We ran PBEsol on the neutral Cd_Te defect in hexagonal CdTe (36 atoms/cell) (remark: doubtful: a missing or small moment may come from starting with too little spin, or none) and found that its cell spin magnetic moment is 0.000 μ_B and its highest spin magnetic moment among all atomic sites is 0.000 μ_B.